First-principles data

According to GGA-PBEsol, orthorhombic MnCr5 (Cmmm) has a lowest optical phonon frequency at Γ (imaginary shown as negative) of 139.9 cm⁻¹.